DFT results

TaN (P-6m2), WC-type structure, in shear on (0001) along [2-1-10], other stresses relaxed; r2SCAN (remark: past the first instability in r2SCAN); volume change (at 17.5% shear strain) 2.4 %; volume change (at 21% shear strain) 3.4 %; volume change (at 24.5% shear strain) 4.3 %; volume change (at 28% shear strain) 5.4 %; volume change (at 31.5% shear strain) 6.5 %